{"compound": "ferruccite (NaBF4)", "space_group": "Cmcm", "system": "+2.4% uniaxial strain along [001]", "method": "PBEsol", "distance from Na to its farthest first-shell neighbor [angstrom]": 2.530, "average transverse strain [%]": -0.343}
{"compound": "alpha-HgNa", "system": "at a pressure of 1 GPa", "method": "PBEsol", "distance from Na to its farthest first-shell neighbor [angstrom]": 3.983, "relative volume variation [%]": -5.031}
{"compound": "Na3Rb2Br5", "space_group": "C2/m, monoclinic", "system": "+0.5% uniaxial strain parallel to [001]", "method": "r2SCAN", "distance from Na to its farthest first-shell neighbor [angstrom]": 3.063, "average transverse strain [%]": -0.152}